When an ordered monolayer of the amine C4H11N (R-NH2 → RNH2*, R = butyl) on (111) face of bare nickel (coverage 5.5 molecules nm⁻², 2 per surface cell) is calculated with BEEF-vdW on rev-vdW-DF2 geometries (remark: not checked against measurements; uncertain by about 0.2 μB), the spin moment of the ferromagnetic slab after coating minus that before is -0.2 μB per molecule.